Relaxed structures from a DFT study of F on C's site next to P on C's site in SiC (P63mc); 4H polytype, on the quasi-cubic site of C and the quasi-cubic site of C

They can include metastable forms, forms that only their symmetry keeps from distorting, and reference structures, such as a clean host or a free molecule. Many lattices were held, and may come from another functional. Learned potentials proposed many of the starting structures, and made any amorphous part.

A supercell with the defect (78 C, 1 F, 1 P and 80 Si atoms, charge +1, net moment 1 μB), relaxed in HSE06:
160
Lattice="-6.1558 10.6622 0 7.6948 -2.6655 -10.0772 -12.3116 -5.3311 0" pbc="T T T"
Si -4.613 -2.655 -10.068
Si -1.539 2.668 -10.055
Si 4.598 2.666 -10.058
Si -1.512 -2.665 -10.028
Si -6.189 0.021 -10.014
Si -3.083 0.029 -9.996
Si 0.017 -0.007 -10.042
Si -4.631 2.692 -10.031
C -6.174 -5.317 -8.219
C -3.055 -5.318 -8.214
C -7.703 -2.665 -8.176
C -4.618 -2.666 -8.179
C -1.526 -2.666 -8.152
C 1.539 -2.665 -8.186
C 4.591 -2.652 -8.242
C -9.226 -0.005 -8.218
C 0.008 -0.005 -8.162
C 3.075 0 -8.192
C -10.767 2.676 -8.221
C -7.68 2.671 -8.203
C -4.613 2.681 -8.152
C -1.541 2.665 -8.173
C 1.537 2.656 -8.202
C -6.152 5.335 -8.184
C -3.083 5.335 -8.196
C -0.003 5.314 -8.228
C -6.165 0 -8.145
C -3.081 0.01 -8.129
Si -0.04 7.109 -7.694
Si -4.616 -6.167 -7.65
Si -6.162 -3.55 -7.556
Si 4.612 -0.886 -7.579
Si -9.206 1.766 -7.619
Si 0 1.776 -7.554
Si 3.074 1.772 -7.558
Si -7.689 4.444 -7.563
Si -1.557 4.436 -7.589
Si 1.556 4.431 -7.609
Si -3.082 7.11 -7.572
Si -3.074 -3.555 -7.549
Si 0.007 -3.557 -7.542
Si -7.7 -0.892 -7.544
Si -4.62 -0.892 -7.532
Si -1.535 -0.889 -7.531
Si 1.543 -0.893 -7.549
Si -6.151 1.781 -7.541
Si -3.079 1.786 -7.527
Si -4.617 4.452 -7.544
C -12.366 1.792 -5.841
C -10.78 4.497 -5.791
C -7.699 -6.217 -5.681
C -9.236 -3.553 -5.664
C -6.164 -3.557 -5.659
C -3.08 -3.577 -5.65
C -10.746 -0.896 -5.717
C -7.7 -0.885 -5.654
C 1.541 -0.891 -5.657
C -9.227 1.779 -5.716
C -6.154 1.775 -5.65
C 0.002 1.777 -5.658
C -7.694 4.435 -5.669
C -4.614 4.448 -5.652
C -1.554 4.441 -5.692
C -6.154 7.101 -5.653
C -3.081 7.113 -5.67
C -4.614 -0.903 -5.646
C -1.536 -0.899 -5.644
C -3.073 1.779 -5.64
Si -10.805 2.696 -5.507
Si 0.012 5.353 -5.309
Si -6.162 -5.336 -5.057
Si -1.551 8.01 -5.068
Si -7.697 -2.663 -5.036
Si -4.616 -2.684 -5.03
Si -1.543 -2.682 -5.035
Si -9.229 0.014 -5.044
Si -6.146 -0.007 -5.035
Si -3.074 -0.007 -5.032
Si 0.002 -0.005 -5.037
Si 3.077 0.003 -5.045
Si -7.687 2.669 -5.038
Si -4.611 2.669 -5.03
Si -1.53 2.668 -5.041
Si 1.542 2.664 -5.05
Si -9.242 5.296 -5.046
Si -6.158 5.327 -5.037
Si -3.081 5.344 -5.043
Si -4.622 7.997 -5.038
F -11.047 2.828 -3.905
C -9.235 -5.321 -3.157
C -10.742 -2.683 -3.155
C -9.156 0.01 -3.151
C -6.104 -0.027 -3.151
C 0.001 -0.009 -3.15
C -7.633 2.638 -3.153
C -13.9 2.715 -3.155
C -12.322 5.317 -3.151
C -6.172 5.313 -3.151
C -4.635 7.995 -3.15
C -7.687 -2.664 -3.15
C -4.61 -2.71 -3.144
C -3.066 -0.018 -3.148
P -12.164 0.175 -3.145
C -4.591 2.663 -3.146
C -1.532 2.668 -3.148
C -9.284 5.19 -3.142
C -3.109 5.339 -3.148
C -7.715 7.95 -3.149
Si -10.76 -4.456 -2.529
Si -7.695 -4.435 -2.52
Si -12.276 -1.913 -2.458
Si -9.213 -1.763 -2.512
Si -6.136 -1.798 -2.52
Si -3.083 -1.803 -2.527
Si -7.609 0.867 -2.523
Si -4.592 0.883 -2.526
Si -1.538 0.873 -2.528
Si -6.13 3.544 -2.52
Si -15.426 3.586 -2.525
Si -3.071 3.561 -2.514
Si -10.775 6.167 -2.509
Si -7.732 6.155 -2.527
Si -4.656 6.219 -2.522
Si -6.176 8.866 -2.53
Si -14.025 1.011 -2.436
Si -9.183 3.385 -2.386
Si -12.453 3.616 -2.365
Si -10.361 1.205 -2.31
C -10.764 -4.435 -0.636
C -12.305 -1.783 -0.598
C -9.224 -1.759 -0.622
C -6.151 -1.777 -0.625
C -13.873 0.915 -0.575
C -7.683 0.89 -0.618
C -4.618 0.894 -0.638
C -1.539 0.892 -0.637
C -6.153 3.547 -0.624
C -15.4 3.561 -0.628
C -3.078 3.565 -0.626
C -13.849 6.233 -0.624
C -10.776 6.206 -0.611
C -7.704 6.202 -0.635
C -4.626 6.217 -0.629
C -9.238 8.879 -0.636
C -6.163 8.882 -0.638
C -10.739 0.914 -0.511
C -12.354 3.58 -0.509
C -9.216 3.56 -0.529
Si -10.749 -2.66 -0.006
Si -7.69 -2.657 0.001
Si -6.147 -0.003 0
Si -3.091 0.001 -0.039
Si 0.005 0.002 -0.036
Si -4.617 2.664 -0.005
Si -1.553 2.667 -0.011
Si -15.382 5.338 -0.011
Si -6.164 5.319 -0.012
Si -10.776 7.991 -0.009
Si -7.702 7.98 -0.037
Si -4.624 7.994 -0.023
